crystal & space group & theory & compression modulus [GPa] \\
\hline
Ta$_{5}$Re & P4/mmm & DFT-HSE06 & 233 \\
ZrTi$_{5}$Sn$_{2}$ & I4/mmm & DFT-PBEsol & 119 \\
YHfIr$_{2}$ & P4/mmm & DFT-PBEsol & 170 \\
MnPtNi$_{2}$ & P4/mmm & DFT-PBEsol & 216 \\
Mg$_{3}$ZrSc$_{2}$Pd$_{6}$ & Immm & DFT-PBEsol & 119 \\
ScGaF$_{6}$ & Fm-3m & DFT-PBEsol & 107 \\
NbZnPt2 & P4/mmm & DFT-HSE06 & 220 \\
Ag$_{2}$GeSSe$_{2}$ & Imm2 & PET-MAD-S 1.6 (machine-learned potential) & 46 \\
WPtAgAl & F-43m & DFT-PBEsol & 206 \\
AuSiP$_{2}$ & P-4m2 & PET-OMat-S (machine-learned potential) & 92 \\
Hg$_{2}$SbI$_{2}$ & P-1 & rVV10 & 18 \\
TiNbC$_{2}$ & P-6m2 & DFT-HSE06 & 239 \\
MgPdO$_{3}$ & P6$_{3}$22 & SevenNet-l3i5 (machine-learned potential) & 101 \\
Mg2Ge2PSb3 & C2 & DFT-HSE06 & 50 \\
RbBe$_{4}$As$_{3}$ & P4/mmm & PET-MAD-S 1.6 (machine-learned potential) & 51 \\
Sc$_{2}$SbAsSe$_{6}$ & Pm & DFT-r2SCAN & 27 \\